Simulation summary

When the etch step (*N)2SnF2 + H2O(g) → (*N)SnF2(OH) + *NH (H2O breaking the Sn-N back bond; once the site has reacted with 1 HF; Sn in place of the reacting Si atom; the site also has a dative bond to *NH2) on β-Si3N4(0001) with 6.0 NH2 and 6.0 NH per nm² (1.50 nm² cell) is calculated with r2SCAN+rVV10, the energy of the highest occupied state of the initial slab, referenced to vacuum is -4.71 eV, the E_LUMO − E_vac of the slab before reaction is -1.01 eV and the outward dipole moment of the cell with the products adsorbed, relative to the unreacted surface is -0.45 e Å.

When the reaction CH3C(O)2CHC(CH3)O* → CH3C(CH)O* + CH3C(O)O* on Ir(211) is calculated with RPBE//rev-vdW-DF2, the activation barrier relative to the adsorbed reactant is 0.31 eV.

When zb-AlN:Gd with Gd on 4.17% of cation sites (fully relaxed, single Al46Gd2N48 SQS) is calculated with DFT (PBEsol) (remark: not checked against measurements), the relative energy with respect to the wurtzite phase is 50.5 meV per formula unit.

When the polar dissociation of an isolated C2HF5 molecule to CF3CHF⁺ and F⁻ by electron impact (parent molecule: pentafluoroethane) is calculated with ωB97M-V//ωB97X-D3(BJ) (remark: not checked against measurements), the thermochemical threshold at 0 K is 11.25 eV.

We ran rev-vdW-DF2 on trilayer MoS2–WS2–MoS2 stacked AbA–BcB–AbA from the bottom up (registry given bottom first, anions in caps, strained to a shared lattice constant a) (remark: not checked against measurements) and found that its vertical distance between the adjacent surface atomic planes of layers 1 and 2, counted from the bottom is 3.038 Å and its vertical distance between the adjacent surface atomic planes of layers 2 and 3, counted from the bottom is 3.038 Å.

We ran HSE06 (partly with r2SCAN force constants) + T-matrix and Boltzmann transport on ruthenium incorporated on the boron sublattice in cubic BP (q = +1, no scattering by free electrons or holes) (remark: the same calculation in r2SCAN missed its lab check on dopants that give free carriers; from a small supercell, whose images affect the defect strongly) and found that its lattice thermal conductivity κL (300 K, 1e17 defects/cm³) is 528 W m-1 K-1, its lattice thermal conductivity κL (300 K, 1e18 defects/cm³) is 488 W m-1 K-1, its kL (300 K, defect conc. 1e19 cm⁻³) is 361 W m-1 K-1, its kph (300 K, defect conc. 1e20 cm⁻³) is 161 W m-1 K-1 and its phonon heat conductivity for 1 × 10²¹ defects per cubic centimeter at room temperature is 47.5 W m-1 K-1.

When hexagonal AlSrGe (P-6m2, hexagonal) (r²SCAN geometry) is calculated with r2SCAN + Boltzmann transport with a constant mean free path (remark: this method missed its lab check; the lattice has imaginary phonons at 295 K in one or more functionals; the mean Hall coefficient's sign depends on the scattering that is assumed), the weak-field ordinary Hall coefficient at 295 K with the magnetic field along the a axis is -0.345 ×10⁻¹⁰ m³/C, the low-field ordinary RH (295 K, H ∥ c) is -2.71 ×10⁻¹⁰ m³/C and the direction-averaged ordinary low-field Hall coefficient RH at 295 K (negative for electrons) is -1.13 ×10⁻¹⁰ m³/C.

When the post-reaction complex for the gas-phase ligand metathesis VCl4 + Al(CH3)3 → V(CH3)Cl3 + Al(CH3)2Cl (S = 1/2) is calculated with ωB97M-V//ωB97X-D3(BJ) (remark: not checked against measurements), the enthalpy relative to the separated reactants at 298 K is -122.9 kJ/mol.

When tungsten vacancy defect in the amorphous phase of W36Si14N50 (site average) is calculated with RPBE on r2SCAN geometries (remark: not checked against measurements; a learned potential made the glass; sites were chosen for an easy hop of the host's atom), the W vacancy formation energy, bulk tungsten reference is 0.53 eV.

We ran a collision-limit estimate on r2SCAN-D4//PBE0-D3(BJ) on the gas-phase reaction BiI → Bi + I (remark: not checked against measurements; spin-orbit coupling is treated only roughly) and found that its log10 of the upper-bound first-order rate constant (s⁻¹) in the high-pressure limit at 200 °C is -8.0, its log10 of the upper-bound first-order rate constant (s⁻¹) in the high-pressure limit at 300 °C is -4.1 and its log10 of the upper-bound first-order rate constant (s⁻¹) in the high-pressure limit at 400 °C is -1.3.

We ran DFT (PBEsol) on TiO2:Al (rutile, 2 Al_Ti + 1 V_O in 16 f.u.) (single-domain epitaxial (110) film at 0 K, biaxial strain of 0%, fixed cell, most stable of the arrangements tested, Cm phase, ideal rutile frame with a ≤ b) (remark: the same calculation in r2SCAN+rVV10 missed its lab check; functionals disagree on whether it's polar; for one orientation of the dopants; the cell is polar, so this may be a frozen ferroelectric's response; undoped rutile TiO2 comes out much too soft) and found that its mean static relative permittivity is 172, its out-of-plane static dielectric constant is 160, its εs along a is 115, its total (electronic + ionic) dielectric constant along b is 115 and its static permittivity εc is 287.

When a single gas-phase pair of neutral As and Te atoms (lowest-lying state found, classical elastic scattering, repulsive part of the interaction, Te initially at rest, vs. As lab kinetic energy) is calculated with scalar-relativistic r2SCAN (remark: not checked against measurements), the cross-section for nuclear stopping at an energy of 159 eV is 361 eV Å², the cross-section for nuclear stopping at an energy of 476 eV is 681 eV Å², the cross-section for nuclear stopping at an energy of 1587 eV is 1270 eV Å² and the cross-section for nuclear stopping at an energy of 4761 eV is 1990 eV Å².

When H2Se on F-terminated monoclinic HfO2(-111), 18.3 F per nm² (intact molecule, surface coverage 0.76 nm^-2) is calculated with r2SCAN+rVV10 (remark: the surface is metastable, as it has a lower form; a bond of the surface opens), the adsorption-induced deformation energy of the surface is 0.39 eV, the adsorbate preparation energy is 0.00 eV, the interaction term of the adsorption energy, with adsorbate and surface in their deformed geometries is -1.02 eV, the E_ads,nl (nonlocal dispersion part of the adsorption energy) is -0.22 eV, the ΔZPVE upon adsorption is 0.09 eV and the maximum harmonic frequency of the adsorbate is 2434 cm⁻¹.

We ran r2SCAN on r2SCAN+rVV10 geometries on a Si atom (bonded to 3 H and N, and to 2 Cu of the surface) of intact adsorbed SiH3(NiPr2) on bare Cu(111) slab (coverage 1.14 × 10¹⁴ cm⁻²) (remark: at best metastable, as a reacted form is lower) and found that its atoms-in-molecules (AIM) charge on Si in the ground state is 2.35 e, its Q_Bader of Si (final state, incl. core-hole charge) is 1.34 e and its change in adsorbate Bader electron population from the ground state to the core-hole state (overestimates electron transfer) is 0.97.

When a C atom (in C6H6N; bonded to H and 2 C, and to Y of the surface; one of 2 alike) of the adsorbed product of the step OH* + aniline → NHPh* + H2O on hydroxylated bixbyite Y2O3(111), with 3.1 bridging OH per nm² (coverage 0.52 per nm²) is calculated with PBEsol ΔSCF on r2SCAN+rVV10 geometries (remark: not checked against measurements; the product may have lower forms), the core-level C 1s binding-energy shift (relative to C bonded to H and 2 C in gaseous aniline, 1.39 and 1.40 Å from its heavy neighbours) is -1.57 eV.

We ran PBEsol + Boltzmann transport with a constant mean free path on orthorhombic LuB2C (Pbam, orthorhombic) (crystal structure from r2SCAN, cell edges c, a, b in order of increasing length) (remark: not checked against measurements) and found that its transverse orbital magnetoresistance ratio averaged over three axes for field times mean free path of 100 T nm is 1.4 %, its transverse orbital magnetoresistance ratio averaged over three axes for field times mean free path of 1000 T nm is 33 %, its orbital Δρ∥/ρ0 averaged over three axes at Bℓ = 100 T·nm is 0.69 % and its orbital Δρ∥/ρ0 averaged over three axes at Bℓ = 1000 T·nm is 20 %.

We ran ωB97M-V//ωB97X-D3(BJ) on the gas-phase protolysis Si(CH3)3(N(CH3)2) + N2H4 → Si(CH3)3(NHNH2) + HN(CH3)2 and found that its enthalpy change from reactants to products at 298 K is -2.2 kJ/mol, its Gibbs free energy of the products relative to the reactants at 100 °C and 1 bar is -7.1 kJ/mol, its Gibbs free energy of the products relative to the reactants at 200 °C and 1 bar is -8.8 kJ/mol, its Gibbs free energy of the products relative to the reactants at 300 °C and 1 bar is -10.5 kJ/mol and its Gibbs free energy of the products relative to the reactants at 400 °C and 1 bar is -12.3 kJ/mol.

When dissociative electron ionisation of an isolated WOCl4(C2H4) molecule into WOCl3(C2H4)⁺, atomic chlorine and 2 outgoing electrons is calculated with PBE0-D3(BJ)//ωB97X-D3(BJ) (remark: not checked against measurements), the thermochemical threshold at 0 K is 10.57 eV.

We ran r2SCAN+rVV10 on a free-standing (100) slab of polar orthorhombic (Pca21) Hf0.5Zr0.5O2 with 6 cation layers (polar axis c, Hf and Zr in alternate planes, 1×2 cell, bare, doped with 1 Sr for Hf and 1 O vacancy per 51 Å² cell, dopants in the outermost cation layer at the face with the lower vacuum level before doping) (remark: not checked against measurements) and found that its mean Sr ECoN is 4.9, its mean strontium bond length ⟨d⟩ is 2.517 Å, its average Bader charge of Sr is 1.65 e, its shortest Sr–vacancy distance d(Sr–V_O) is 2.29 Å and its change in bond vectors far from the dopant atoms (mean) is 0.02 Å.

When Sc-doped tetragonal (P42/nmc) Hf0.5Zr0.5O2 with Sc on 12.5% of cation sites and compensating vacancies on 3.12% of O sites (in-plane lattice fixed to the polar phase's (111) plane at +2% biaxial strain, most stable orientation of this phase, one Hf14Zr14Sc4O62 special quasirandom structure) is calculated with r2SCAN+rVV10 (remark: the tetragonal cell is distorted, and is tetragonal only on average), the mean Z* of Sc is 3.88 e, the mean Z* of Hf is 5.19 e, the mean Z* of Zr is 5.30 e and the mean Z* of O is -2.62 e.

We ran rev-vdW-DF2 on the reaction SiCH3* + H* → CH4* + Si* on Si-terminated C54-TiSi2(111) (remark: not checked against measurements; the surface itself rearranges) and found that its reaction energy at infinite separation of the adsorbed species is 0.19 eV.

When the reaction HfCp(NMe2)3 → C11H22HfN3* + H* (by C-H scission; HfCp(NMe2)3 = (cyclopentadienyl)tris(dimethylamido)hafnium) at a full inhibitor layer of benzaldehyde (bound by benzaldehyde → C7H5O* + ½ H2; 2.0 per nm²), less one molecule per cell, on W(110) (clean surface) (cell footprint 1.48 nm²) is calculated with r2SCAN+rVV10 (remark: not checked against measurements; an unconfirmed saddle), the ΔETS (vs. separated reactants) is -1.80 eV, the Ea from the adsorbed state is 0.58 eV and the change in transition-state energy on inhibition, inhibited minus uninhibited, most favourable site on each surface is 1.42 eV.

We ran RPBE on r2SCAN geometries on copper at an interstitial site in hexagonal AlTi2N (P63/mmc, hexagonal) (remark: not checked against measurements) and found that its heat of solution of Cu from bulk copper is 1.18 eV.

When the gas-phase reaction PtMe2(PMe3)2 → PtMe2(PMe3) + PMe3 is calculated with r2SCAN-D4//PBE0-D3(BJ) (remark: not checked against measurements), the bond dissociation enthalpy at 298 K is 186.1 kJ/mol.